* PbReF₆ (R3̄m, #166): PBEsol stiffness matrix element C44 16.26 GPa, maximum site-projected spin moment 1.679 μ_B, Voigt-Reuss-Hill Poisson ratio ν_VRH 0.424, polycrystalline longitudinal sound velocity 3.196 km s⁻¹, transverse elastic wave velocity in the polycrystal 1.162 km s⁻¹, elastic Debye temperature θ_D 163.9 K
* Ba₃NdZn₄ (P4/mmm, #123): SevenNet-0 (machine-learned potential) stiffness matrix element C44 10.69 GPa, Voigt-Reuss-Hill Poisson ratio ν_VRH 0.307, polycrystalline longitudinal sound velocity 2.673 km s⁻¹, transverse elastic wave velocity in the polycrystal 1.411 km s⁻¹, elastic Debye temperature θ_D 148.2 K
* InGaPSb (P3m1, #156): SevenNet-0 (machine-learned potential) stiffness matrix element C44 15.26 GPa, Voigt-Reuss-Hill Poisson ratio ν_VRH 0.325, empirical Vickers hardness estimate 2.750 GPa, polycrystalline longitudinal sound velocity 3.757 km s⁻¹, transverse elastic wave velocity in the polycrystal 1.915 km s⁻¹, elastic Debye temperature θ_D 209.9 K
* NaLaSn₂O₆ (P4/mmm, #123): SevenNet-l3i5+D3(BJ) (machine-learned potential) stiffness matrix element C44 61.58 GPa, Voigt-Reuss-Hill Poisson ratio ν_VRH 0.289, polycrystalline longitudinal sound velocity 6.500 km s⁻¹, transverse elastic wave velocity in the polycrystal 3.543 km s⁻¹, elastic Debye temperature θ_D 495.7 K
* Ta₂Co₃Al (P4/mmm, #123): PET-OMat-S (machine-learned potential) stiffness matrix element C44 85.18 GPa, Voigt-Reuss-Hill Poisson ratio ν_VRH 0.350, polycrystalline longitudinal sound velocity 4.899 km s⁻¹, transverse elastic wave velocity in the polycrystal 2.355 km s⁻¹, elastic Debye temperature θ_D 332.6 K
* Ru₂AgSn₄ (R3̄m, #166): PET-MAD-S 1.6 (machine-learned potential) stiffness matrix element C44 48.84 GPa, Voigt-Reuss-Hill Poisson ratio ν_VRH 0.351, polycrystalline longitudinal sound velocity 3.989 km s⁻¹, transverse elastic wave velocity in the polycrystal 1.910 km s⁻¹, elastic Debye temperature θ_D 230.6 K
* FePd₂Ni (I4/mmm, #139): EAM (force field) stiffness matrix element C44 83.56 GPa, Voigt-Reuss-Hill Poisson ratio ν_VRH 0.368, polycrystalline longitudinal sound velocity 4.784 km s⁻¹, transverse elastic wave velocity in the polycrystal 2.187 km s⁻¹, elastic Debye temperature θ_D 310.1 K
* YMnRh₂ (P4/mmm, #123): PET-OMat-S (machine-learned potential) stiffness matrix element C44 63.76 GPa, Voigt-Reuss-Hill Poisson ratio ν_VRH 0.306, polycrystalline longitudinal sound velocity 4.737 km s⁻¹, transverse elastic wave velocity in the polycrystal 2.503 km s⁻¹, elastic Debye temperature θ_D 323.7 K
* GdCuIn (P-62m): SevenNet-l3i5 (machine-learned potential) stiffness matrix element C44 33.03 GPa, Voigt-Reuss-Hill Poisson ratio ν_VRH 0.381, polycrystalline longitudinal sound velocity 3.337 km s⁻¹, transverse elastic wave velocity in the polycrystal 1.462 km s⁻¹, elastic Debye temperature θ_D 176.1 K
* Cs₃TeO₃F₃ (R3, #146): SevenNet-l3i5 (machine-learned potential) stiffness matrix element C44 15.85 GPa, Voigt-Reuss-Hill Poisson ratio ν_VRH 0.343, polycrystalline longitudinal sound velocity 2.969 km s⁻¹, transverse elastic wave velocity in the polycrystal 1.452 km s⁻¹, elastic Debye temperature θ_D 172.1 K
* NpOs₂Si₂ (I4/mmm, #139): r2SCAN (remark: doubtful) stiffness matrix element C44 82.53 GPa, Voigt-Reuss-Hill Poisson ratio ν_VRH 0.279, polycrystalline longitudinal sound velocity 4.708 km s⁻¹, transverse elastic wave velocity in the polycrystal 2.608 km s⁻¹, elastic Debye temperature θ_D 337.2 K
* V2MoAl (P42/mmc): MACE-MPA-0 (machine-learned potential) stiffness matrix element C44 53.24 GPa, Voigt-Reuss-Hill Poisson ratio ν_VRH 0.312, polycrystalline longitudinal sound velocity 6.205 km s⁻¹, transverse elastic wave velocity in the polycrystal 3.244 km s⁻¹, elastic Debye temperature θ_D 443.3 K
* CsBiS₂ (R3m, #160), on the lattice of RbBiS2: PET-OMat-S (machine-learned potential) stiffness matrix element C44 25.56 GPa, Voigt-Reuss-Hill Poisson ratio ν_VRH 0.299, polycrystalline longitudinal sound velocity 3.646 km s⁻¹, transverse elastic wave velocity in the polycrystal 1.952 km s⁻¹, elastic Debye temperature θ_D 209.9 K
* Lu₂C (P3̄m1, #164): PBEsol stiffness matrix element C44 -0.13 GPa
* ZnSb₂Te (R3m, #160): PET-OMAD-S+D3(BJ) (machine-learned potential) stiffness matrix element C44 25.01 GPa, Voigt-Reuss-Hill Poisson ratio ν_VRH 0.278
* HgSnSe (P3m1): PBEsol stiffness matrix element C44 19.29 GPa, Voigt-Reuss-Hill Poisson ratio ν_VRH 0.310, polycrystalline longitudinal sound velocity 2.362 km s⁻¹, transverse elastic wave velocity in the polycrystal 1.239 km s⁻¹, elastic Debye temperature θ_D 138.7 K